Simulation summary

Crystal, Space group, System, Theory, Remark, Result
Ru (ruthenium), "P63/mmc, #194", "isolated 1.17 nm thick (10-10) slab, 10-layer slab, Ru-terminated on both sides with an as-cut outer interlayer spacing of 0.78 Å, ordered N adlayer on the top surface at 8.7 atoms/nm²", r²SCAN, "this method missed its lab check on elements' work functions; magnetic here, unlike the bulk, perhaps spuriously", average work function of the top and bottom surfaces 5.26 eV
Ir (iridium), "Fm-3m, #225", "free-standing [100] nanowire (d = 0.84 nm), 15 atoms per unit cell", RPBE on rescaled r2SCAN geometries, this method missed its lab check on elements' work functions; the relaxation wasn't fully converged, Φ 4.83 eV
"initially bare Al(110), after adsorbing 1.1 N per nm²", -, 0.90 nm² cell, r2SCAN+rVV10, this method missed its lab check on level shifts, electron work function 4.16 eV; Φ(modified) − Φ(unmodified) -0.02 eV
CoSi2 (cobalt disilicide), "Fm-3m, #225", "isolated 0.75 nm thick (110) slab, 4 atomic planes, ordered array of 5 H adatoms per nm² on the upper surface", r²SCAN, this method missed its lab check on elements' work functions, average work function of the top and bottom surfaces 5.01 eV
(2×1) O/Mo(110) surface (1/2 ML O in 3-fold hollows) with an additional 3.6 adsorbed Cl per nm², -, A = 1.12 nm² per surface cell, RPBE//r2SCAN+rVV10, "a rebuilt layer, which a real surface needn't reach; r2SCAN+rVV10 missed its lab check on level shifts", electron work function 5.03 eV; Φ(modified) − Φ(unmodified) 0.13 eV
bare W(110) surface, -, "inhibitor layer of imidazole (bound by imidazole → C3H3N2* + ½ H2), inhibitor coverage 0.7 nm⁻² (molecules), 1.48 nm² cell", r2SCAN+rVV10, -, workfunction 4.01 eV
bare Cu(100) surface, -, "inhibitor layer of (dimethylamino)trimethylsilane (bound by SiMe3(NMe2) → SiC5H14N* + ½ H2), inhibitor coverage 1.0 nm⁻² (molecules), 1.01 nm² cell", r2SCAN+rVV10, -, workfunction 3.56 eV
RhAl (rhodium aluminide), "Pm-3m, #221", "isolated 1.05 nm thick (110) slab, number of atomic layers N = 5", r²SCAN, this method missed its lab check on elements' work functions, Φ 4.91 eV
"a rearranged form of bare C54-TiSi2(001), after adsorbing 23.0 H per nm²", -, 1.57 nm² cell, RPBE//r2SCAN+rVV10, "a rebuilt layer, which a real surface needn't reach", electron work function 4.00 eV; Φ(modified) − Φ(unmodified) -0.30 eV
Br overlayer of adatoms on Si-terminated TaSi2(10-12), -, lateral cell area: 1.53 nm², rev-vdW-DF2, "the surface itself rearranges; at best metastable in rev-vdW-DF2; may be far too high, as forms that rebuild the surface were set aside", work function at an adsorbate density of 11.8 nm⁻² 5.20 eV; average Bader charge per adsorbate at a coverage of 11.8 nm⁻² -0.50 e
Zn on Hf(0001) in pseudomorphic registry, -, 1-monolayer film, r2SCAN+rVV10, the slab's magnetism may be an artefact, "surface work function 3.95 eV; minimum first-layer–substrate Hf distance 2.85 Å; size of the outermost atomic layer's Hirshfeld spin moment, per atom 0.19 Bohr magnetons"
Mo3Si (trimolybdenum silicide), "Pm-3n, #223", "isolated 0.78 nm thick (110) slab, 9 atomic layers, symmetric Si termination", PBEsol on rescaled r2SCAN geometries, this method missed its lab check on elements' work functions, Φ 4.57 eV
NO-covered Ru/Si-terminated RuSi(110) in the CsCl structure, -, lateral cell area: 0.97 nm², rev-vdW-DF2, at best metastable in rev-vdW-DF2; lies above a mixture of thinner and denser layers in rev-vdW-DF2, work function at an adsorbate density of 13.4 nm⁻² 6.52 eV; average Bader charge per adsorbate at a coverage of 13.4 nm⁻² -0.76 e; work function at an adsorbate density of 14.4 nm⁻² 6.40 eV; average Bader charge per adsorbate at a coverage of 14.4 nm⁻² -0.68 e
adlayer of MoCp on Mo/Si-terminated tetragonal MoSi2(110), -, lateral cell area: 1.25 nm², rev-vdW-DF2, -, work function at an adsorbate density of 0.8 nm⁻² 4.11 eV; average Bader charge per adsorbate at a coverage of 0.8 nm⁻² 0.17 e; work function at an adsorbate density of 2.4 nm⁻² 3.71 eV; average Bader charge per adsorbate at a coverage of 2.4 nm⁻² 0.02 e; work function at an adsorbate density of 4.8 nm⁻² 3.66 eV; average Bader charge per adsorbate at a coverage of 4.8 nm⁻² 0.00 e
NiAl (nickel monoaluminide), "Pm-3m, #221", "isolated 1.21 nm thick (110) slab, number of atomic layers N = 6", r²SCAN, this method missed its lab check on elements' work functions, Φ 4.87 eV
"Ni(100) slab, initially bare, with S surface coverage of 12.5 atoms per square nanometre", -, A = 0.96 nm² per surface cell, r2SCAN+rVV10, "a rebuilt layer, which a real surface needn't reach; this coverage is unstable against its neighbours, or a lower structure was missed; this method missed its lab check on level shifts", electron work function 5.45 eV; Φ(modified) − Φ(unmodified) 0.40 eV